{"compound": "Ru at the Σ5 (210)[001] symmetric tilt grain boundary of Rh (fcc)", "system": "replacing Rh, 3.1 solute atoms per nm²", "method": "r2SCAN", "nearest-neighbor Ru-Rh distance (shortest) [Å]": 2.34, "Bader charge of the Ru solute [e]": 0.24, "grain boundary expansion relative to the clean boundary, measured along the boundary normal [Å]": -0.03}
{"compound": "interface between hcp Ru(0001) and fcc Rh(111)", "system": "the lowest in energy of 3 small samples, listed from the bottom up, strained by up to 0.3%, close-packed rows parallel, with about 25% of the atoms exchanged at random between the two interfacial planes", "method": "r2SCAN", "remark": "the mixing is imposed, and needn't be stable", "shortest Ru–Rh bond length at the Ru(bottom)/Rh(top) interface [Å]": 2.63}